DFT results

Task: estimate the r2SCANh result for Ga3Al2InN6 (P31m).
Answer: computed smallest direct gap 3.300 eV

Q: What does DFT (PBE) give for Lu12Ni2In3 (I4/mmm)?
A: The volume is 25.6 Å³/atom.

Task: estimate the WC result for IrCo3GeSi3 (R3).
Answer: computed band gap 0.00 eV

Task: estimate the MACE-MPA-0 (machine-learned potential) result for ZrGeSiO6 (P2).
Answer: lowest optical phonon at the zone centre (negative if imaginary) -85.33 cm⁻¹

Task: estimate the optB88-vdW result for CuIn5Se8 (F-43m).
Answer: volume 26.8 Å³/atom

Q: What does DFT (PBE) give for beta′-AgZn (Pm-3m) (-0.5% uniaxial strain along [111])?
A: The computed band gap is 0.00 eV.
When unstrained AgZn (phase not stated) is measured, the band gap is 0 eV (metallic, no gap).

Q: What does PET-OMat-S (machine-learned potential) give for ScInN2 (R-3m) (+3.6% biaxial strain in the (0001) plane, other dimensions held)?
A: The lowest optical phonon at the zone centre (negative if imaginary) is 107.0 cm⁻¹.

Q: What does revTPSS give for CuGaS2 (R-3m) (+1.5% biaxial strain in the (0001) plane)?
A: The computed band gap is 0.00 eV.
Experimentally, unstrained CuGaS2 (phase not stated) has a band gap of 2.4 eV (direct).